Computed values

Task: estimate the GGA-PBEsol result for an isolated sheet of Hf2TiSe6 (uniaxial strain of +2% parallel to the shortest primitive vector, no Poisson relaxation).
Answer: mean density of states in a window of roughly ±0.2 eV centred on E_F 0.184 states/eV per atom, ΔE vs. the undeformed cell 2.573 meV per atom and uniaxial membrane stress (negative in compression) 1.237 N/m

Task: estimate the GGA-PBE result for orthorhombic lanthanum orthoantimonate (LaSbO4) [Cmc2_1, no. 36].
Answer: mass per unit volume 6.392 g/cc, average nearest-neighbor distance 2.061 angstrom, unit cell dimension a 4.003 angstrom, b 14.92 angstrom, cell parameter along the c axis 5.648 angstrom and Sb-site bond length averaged over the 6 nearest neighbours 2.010 angstrom

Task: estimate the GGA-PBEsol result for Al3As2Sb [I-4m2] (remark: doubtful).
Answer: mean high-frequency relative permittivity 10.72 and zero-frequency electronic refractive index (directional average) 3.274

Q: What does non-SCC DFTB+LJ (tight binding) give for hexagonal boron nitride (uniaxial strain ∥ [11-20]: +2.4%, transverse dimensions constant) (remark: doubtful)?
A: The hole effective mass (harmonic mean over directions) is 0.999 m₀.

Q: What does LDA give for PbMg2SeTe2 [Imm2]?
A: The volume is 35 Å3/atom.

Q: What does GGA-PBEsol give for monoclinic CoNiCu [Cm, no. 8] (-3% uniaxial strain parallel to [010])?
A: The unit cell dimension a is 9.206 angstrom, the b is 2.385 angstrom, the cell parameter along the c axis is 5.985 angstrom, the mass per unit volume is 9.473 g/cc, the average nearest-neighbor distance is 2.385 angstrom and the shortest Co–neighbor distance in the first coordination shell is 2.384 angstrom.

Task: estimate the LDA result for L21 Ni2VSn.
Answer: calculated band gap 0.0 eV

Task: estimate the MACE-MPA-0 (machine-learned potential) result for orthorhombic Ba3Ti2SnO9 [Amm2, no. 38].
Answer: lowest optical phonon frequency at Γ (imaginary shown as negative) -249.7 cm⁻¹

Task: estimate the GGA-PBE result for tetragonal Mn3Co3Sn2 [P-4m2, no. 115] (-2.4% equibiaxial strain in (001), other strain components zero).
Answer: mean density of states in a window of roughly ±0.2 eV centred on E_F 1.100 states/eV per atom, near-E_F spin polarization -43.13 % and largest atomic spin magnetic moment 2.999 μB

Task: estimate the LDA result for trigonal B2NP [P3m1, no. 156].
Answer: arithmetic mean of the Voigt and Reuss shear moduli 204.5 GPa, Hill-averaged Young's modulus 472.7 GPa, C11 491.0 GPa, C12 88.54 GPa and C13 58.27 GPa

Q: What does GGA-PBEsol give for trigonal Zn8S5Se3 [P3m1, no. 156] (-1% uniaxial strain parallel to [1-100])?
A: The m_e* is 0.14 m₀.

Q: What does SCAN give for trigonal Co2Ni2SiGe [P3m1, no. 156] (remark: doubtful: it includes the strain energy of another functional's geometry)?
A: The formation energy per atom is -0.3 eV/atom.

Q: What does PBE+U give for monoclinic Ba3VRhO6 [C2/c, no. 15]?
A: The net magnetization is 0.2 μB per atom.

Q: What does r²SCAN give for rhombohedral ScIn2GaO6 [R3, no. 146] (remark: doubtful: it includes the strain energy of another functional's geometry)?
A: The formation energy per atom is -2.3 eV/atom.

Task: estimate the GGA-PBEsol result for rhombohedral lithium metatantalate (LiTaO3) [R-3c, no. 167] (at 8 gigapascals).
Answer: unit cell dimension a 5.106 angstrom, cell parameter along the c axis 13.47 angstrom, mass per unit volume 7.728 g/cc, average nearest-neighbor distance 1.909 angstrom, shortest Li–neighbor distance in the first coordination shell 1.895 angstrom and longest Li–X distance (X = first-shell neighbor) 1.895 angstrom
In experiments on LiTaO3 (R3c) at ambient pressure, the density is 7450 kg/m³ (single crystal, trigonal 3m). In experiments on LiTaO3 (trigonal, R-3c) at ambient pressure, a = 5.22, c = 13.763 Å.

Task: estimate the GGA-PBE result for tetragonal RuNiAl2 [P4/mmm, no. 123] (uniaxial strain ∥ [001]: +1.6%, transverse dimensions constant).
Answer: lowest optical phonon frequency at Γ (imaginary shown as negative) 154.2 cm⁻¹

Task: estimate the PW91 result for Mg2GeSiN4 [P21].
Answer: hole effective mass (harmonic mean over directions) 1.620 m₀

Task: estimate the EAM (force field) result for CuNi3 [Pm-3m] (at 8 GPa).
Answer: volume 11 Å3/atom

Q: What does PET-OMat-S (machine-learned potential) give for orthorhombic TaNbN2 [Pmm2, no. 25] (biaxial ε_∥ = +2%, (001) plane)?
A: The ΔE vs. the undeformed cell is 19.46 meV per atom and the average in-plane normal stress (+ tensile, − compressive) is 13.57 GPa.

Task: estimate the GGA-PBE result for hexagonal nickelous oxide (NiO) [P6_3/mmc, no. 194].
Answer: mean density of states in a window of roughly ±0.2 eV centred on E_F 1.112 states/eV per atom, mean Fermi velocity ⟨v_F⟩ 2.190 10⁵ m/s, near-E_F spin polarization -22.30 % and largest atomic spin magnetic moment 1.334 μB
As measured, NiO (Fm-3m) has an ordered moment of 1.8 μB (for Ni, antiferromagnetic).

Q: What does GGA-PBE give for YSc2AlN4 [P2]?
A: The m_e* is 0.38 m₀.

Q: What does GGA-PBEsol give for hexagonal mercury(II) sulfide (HgS) [P6_3mc, no. 186] (biaxial ε_∥ = +0.75%, (0001) plane)?
A: The strain perpendicular to the (0001) plane is -0.693 %.

Q: What does SevenNet-0+D3(BJ) (machine-learned potential) give for triclinic K2ClBr [P-1, no. 2]?
A: The volume is 33 Å3/atom.

Task: estimate the MACE-MPA-0 (machine-learned potential) result for tetragonal KScTi2O6 [P4/mmm, no. 123] (remark: without LO-TO splitting).
Answer: maximum zone-center phonon frequency (no LO-TO splitting) 859 cm⁻¹

Task: estimate the GGA-PBEsol result for monoclinic MgCdZnO3 [Cm, no. 8] (biaxial ε_∥ = +1%, (001) plane).
Answer: m_e* 0.17 m₀

Task: estimate the PET-OMat-S (machine-learned potential) result for Zr6BSnSi [P-6].
Answer: volume 20 Å3/atom

Q: What does PET-MAD-S 1.6 (machine-learned potential) give for Na2Li3F5 [I4/mmm] (+3% biaxial strain in the (001) plane)?
A: The volume is 10 Å3/atom.

Q: What does revPBE give for trigonal Hf4Al2CN [P-3m1, no. 164]?
A: The mean density of states in a window of roughly ±0.2 eV centred on E_F is 0.330 states/eV per atom.

Q: What does PET-MAD-S 1.6 (machine-learned potential) give for trigonal SnMoSe4 [P3m1, no. 156] (remark: doubtful: it includes the strain energy of another functional's geometry)?
A: The formation energy per atom is -0.4 eV/atom.

Task: estimate the AM05 result for HfWS5 [I4mm].
Answer: mean density of states in a window of roughly ±0.2 eV centred on E_F 0.468 states/eV per atom

Task: estimate the RPBE result for cubic Li2AgAl [Fm-3m, no. 225].
Answer: lowest optical phonon frequency at Γ (imaginary shown as negative) 128.6 cm⁻¹

Task: estimate the GGA-PBEsol result for orthorhombic HfVSi4 [Amm2, no. 38] (at the lattice parameters of HfTiSi4).
Answer: mean density of states in a window of roughly ±0.2 eV centred on E_F 0.617 states/eV per atom